Simulation summary

Task: estimate the r²SCAN result for NaH<sub>2</sub>S(SeH) (P2<sub>1</sub>).
Answer: ion-clamped dielectric constant (r²SCAN) 3.30

Q: What does r²SCAN give for LuCuS<sub>2</sub> (P2<sub>1</sub>/c)?
A: The ion-clamped dielectric constant (r²SCAN) is 8.58.

Task: estimate the r²SCAN result for Ba<sub>2</sub>WO<sub>5</sub> (P4mm).
Answer: ion-clamped dielectric constant (r²SCAN) 3.62

Q: What does r²SCAN give for BaLa<sub>2</sub>Te<sub>4</sub> (P2/m)?
A: The ion-clamped dielectric constant (r²SCAN) is 6.23.

Task: estimate the r²SCAN result for NaSbBr<sub>2</sub>F<sub>2</sub> (P-1).
Answer: ion-clamped dielectric constant (r²SCAN) 3.36

Task: estimate the r²SCAN result for CaGaSnN<sub>3</sub> (R3m).
Answer: ion-clamped dielectric constant (r²SCAN) 6.36

Task: estimate the r²SCAN result for zincospiroffite (Zn<sub>2</sub>Te<sub>3</sub>O<sub>8</sub>).
Answer: ion-clamped dielectric constant (r²SCAN) 4.16

Q: What does r²SCAN give for BaSnS<sub>2</sub> (P2<sub>1</sub>/c)?
A: The ion-clamped dielectric constant (r²SCAN) is 6.95.

Q: What does r²SCAN give for CaPb<sub>2</sub>TeO<sub>6</sub> (P2<sub>1</sub>/c)?
A: The ion-clamped dielectric constant (r²SCAN) is 4.90.

Q: What does r²SCAN give for KGeAs (P6<sub>3</sub>mc)?
A: The ion-clamped dielectric constant (r²SCAN) is 9.16.

Task: estimate the r²SCAN result for CaZn(SCN)<sub>4</sub> (I-4).
Answer: ion-clamped dielectric constant (r²SCAN) 3.13

Q: What does r²SCAN give for SrCdSbBr (P-3m1)?
A: The ion-clamped dielectric constant (r²SCAN) is 6.98.

Task: estimate the r²SCAN result for Mg<sub>2</sub>PbP<sub>2</sub> (P-3m1).
Answer: ion-clamped dielectric constant (r²SCAN) 12.94

Q: What does r²SCAN give for LiBrF2 (C2/m)?
A: The ion-clamped dielectric constant (r²SCAN) is 3.03.

Q: What does r²SCAN give for Ba2OI2 (Ibam)?
A: The ion-clamped dielectric constant (r²SCAN) is 3.72.

Task: estimate the r²SCAN result for AlTaO<sub>4</sub> (P2/c).
Answer: ion-clamped dielectric constant (r²SCAN) 4.25

Q: What does r²SCAN give for RbSrBi (P4/nmm)?
A: The ion-clamped dielectric constant (r²SCAN) is 6.00.

Q: What does r²SCAN give for LiCaAlF6 (P-31c)?
A: The ion-clamped dielectric constant (r²SCAN) is 2.00.

Q: What does r²SCAN give for MgPdF<sub>6</sub> (R-3)?
A: The ion-clamped dielectric constant (r²SCAN) is 2.80.

Task: estimate the r²SCAN result for K2PdP2 (Cmcm).
Answer: ion-clamped dielectric constant (r²SCAN) 6.85

Q: What does r²SCAN give for KI<sub>2</sub>O<sub>5</sub>F (P2<sub>1</sub>)?
A: The ion-clamped dielectric constant (r²SCAN) is 3.14.

Task: estimate the r²SCAN result for KCu<sub>3</sub>S<sub>2</sub> (C2/m).
Answer: ion-clamped dielectric constant (r²SCAN) 7.18

Task: estimate the r²SCAN result for NaAlTe<sub>2</sub> (I-42d).
Answer: ion-clamped dielectric constant (r²SCAN) 5.28

Q: What does r²SCAN give for CsTl(NO<sub>3</sub>)<sub>2</sub> (R3m)?
A: The ion-clamped dielectric constant (r²SCAN) is 2.55.